DFT results

## CaCuO2 in P4/mmm, at 600 K
r2SCAN results
50% thermal conductivity accumulation frequency: 140 cm-1
90% thermal conductivity accumulation frequency: 315 cm-1

## AuS₃ScSn in No. 63, temp. 300 K
r2SCAN results
50% thermal conductivity accumulation frequency: 67 cm-1
90% thermal conductivity accumulation frequency: 212 cm-1

## AsKS₅Sn in No. 55, temp. 300 K
r2SCAN+rVV10 results
50% thermal conductivity accumulation frequency: 29 cm-1
90% thermal conductivity accumulation frequency: 223 cm-1

## Al₆B₄Cu₂O₁₇ in No. 8, temp. 600 K
r2SCAN results
50% thermal conductivity accumulation frequency: 93 cm-1
90% thermal conductivity accumulation frequency: 538 cm-1

## MnO₆SrTe in No. 149, temp. 600 K
r2SCAN+U results
50% thermal conductivity accumulation frequency: 78 cm-1
90% thermal conductivity accumulation frequency: 250 cm-1

## BeS in P63mc, at 600 K
r2SCAN results
50% thermal conductivity accumulation frequency: 146 cm-1
90% thermal conductivity accumulation frequency: 259 cm-1

## ErKO₂ in No. 166, temp. 600 K
r2SCAN results
50% thermal conductivity accumulation frequency: 88 cm-1
90% thermal conductivity accumulation frequency: 161 cm-1

## AlCrS₄Zn in No. 74, temp. 300 K
r2SCAN results
50% thermal conductivity accumulation frequency: 59 cm-1
90% thermal conductivity accumulation frequency: 158 cm-1

## yttrium oxide fluoride in No. 62, temp. 300 K
r2SCAN results
50% thermal conductivity accumulation frequency: 89 cm-1
90% thermal conductivity accumulation frequency: 242 cm-1

## ordered CdSnSb₀.₅As₁.₅ in No. 5, temp. 300 K
r2SCAN+rVV10 results
50% thermal conductivity accumulation frequency: 27 cm-1
90% thermal conductivity accumulation frequency: 76 cm-1

## Er2S3 in Pnma, at 300 K
r2SCAN results
50% thermal conductivity accumulation frequency: 50 cm-1
90% thermal conductivity accumulation frequency: 115 cm-1

## stannic sulfide in No. 227, temp. 300 K
r2SCAN results
50% thermal conductivity accumulation frequency: 40 cm-1
90% thermal conductivity accumulation frequency: 76 cm-1

## Sr2ZnSbP in P21/m, at 600 K
r2SCAN+rVV10 results
50% thermal conductivity accumulation frequency: 40 cm-1
90% thermal conductivity accumulation frequency: 101 cm-1

## InGeO3 in P-31m, at 600 K
r2SCAN results
50% thermal conductivity accumulation frequency: 49 cm-1
90% thermal conductivity accumulation frequency: 138 cm-1

## AgCuScF6 in C2/c, at 300 K
r2SCAN results
50% thermal conductivity accumulation frequency: 43 cm-1
90% thermal conductivity accumulation frequency: 232 cm-1

## AgF₆GaMg in No. 163, temp. 300 K
r2SCAN results
50% thermal conductivity accumulation frequency: 49 cm-1
90% thermal conductivity accumulation frequency: 237 cm-1

## Ca2TiSn2O8 in C2/m, at 300 K
r2SCAN results
50% thermal conductivity accumulation frequency: 61 cm-1
90% thermal conductivity accumulation frequency: 173 cm-1

## AlGeTe in No. 166, temp. 600 K
r2SCAN+rVV10 results
50% thermal conductivity accumulation frequency: 54 cm-1
90% thermal conductivity accumulation frequency: 97 cm-1

## Na6MnSe4 in P63mc, at 300 K
r2SCAN+rVV10 results
50% thermal conductivity accumulation frequency: 32 cm-1
90% thermal conductivity accumulation frequency: 84 cm-1

## ordered Cd₀.₅Zn₀.₅Se in No. 115, temp. 300 K
r2SCAN+rVV10 results
50% thermal conductivity accumulation frequency: 33 cm-1
90% thermal conductivity accumulation frequency: 83 cm-1

## AlK₂NaO₃ in No. 67, temp. 600 K
r2SCAN results
50% thermal conductivity accumulation frequency: 78 cm-1
90% thermal conductivity accumulation frequency: 419 cm-1

## indium orthophosphate in No. 141, temp. 600 K
r2SCAN results
50% thermal conductivity accumulation frequency: 92 cm-1
90% thermal conductivity accumulation frequency: 306 cm-1

## CrGa₂MoO₆ in No. 15, temp. 600 K
r2SCAN+U results
50% thermal conductivity accumulation frequency: 69 cm-1
90% thermal conductivity accumulation frequency: 167 cm-1

## HfNi₂O₆Sn in No. 146, temp. 300 K
r2SCAN+U results
50% thermal conductivity accumulation frequency: 60 cm-1
90% thermal conductivity accumulation frequency: 118 cm-1